{"compound": "FePtPdNi", "space_group": "Pmmm", "system": "-1% uniaxial strain along [001]", "method": "PBEsol", "net moment [μB/atom]": 1.18}
{"compound": "MgSbF5", "space_group": "P21/c", "system": "+1.6% biaxial strain in the (010) plane", "method": "PBE", "lattice constant a [Å]": 5.733, "lattice constant b [Å]": 10.05, "lattice constant c [Å]": 8.253, "density [g/cm³]": 3.883, "mean distance to the nearest neighbour [Å]": 2.010, "shortest distance from Sb to its first shell of neighbours [Å]": 2.026}
{"compound": "Li2IrGa", "space_group": "F-43m", "method": "SevenNet-l3i5 (machine-learned potential)", "lowest optical phonon at the zone centre (negative if imaginary) [cm⁻¹]": 181.3}
{"compound": "ordered In0.5Ga0.5P", "space_group": "P3m1", "system": "+3% biaxial strain in the (0001) plane", "measured": "unstrained In0.5Ga0.5P (alloy, F-43m): band gap = 1.9 eV (298 K, direct, random alloy (disordered Ga/In))", "method": "HSE06@PBE", "theoretical smallest direct gap [eV]": 1.014}
{"compound": "YScGaN3", "space_group": "Imm2", "method": "PBE", "theoretical band gap [eV]": 0.94}
{"compound": "CdPbO2", "space_group": "P4mm", "method": "PBE", "remark": "doubtful", "hole mass (harmonic mean over directions) [m_e]": 0.680}
{"compound": "ordered W0.5Mo0.5", "space_group": "Cmmm", "system": "on the lattice of NbMo", "method": "PBEsol", "theoretical band gap [eV]": 0.00}
{"compound": "Dy2Mn14In3", "space_group": "R-3", "method": "PBE", "lattice constant a [Å]": 8.826, "lattice constant c [Å]": 13.57}